First-principles data

Within MPB, on r2SCAN with the gap of HSE06, monoclinic Na2Cu2HfS4 in C2/m, no. 12 (gap: HSE06, wavelength: 2000, height: 400) is found to have a least pitch of two waveguides at 2000 nm of 1777 nm. tetragonal ordered MgSe0.2S0.8 in I4/mmm, no. 139 (gap: own, wavelength: 2000, height: 400) was studied in MPB, on r2SCAN with the gap of HSE06, where its least pitch of two waveguides at 2000 nm equals 2412 nm. Within MPB, on r2SCAN, orthorhombic scandium niobate in Cmcm, no. 63 (gap: own, wavelength: 2000, height: 400) is found to have a least pitch of two waveguides at 2000 nm of 2198 nm.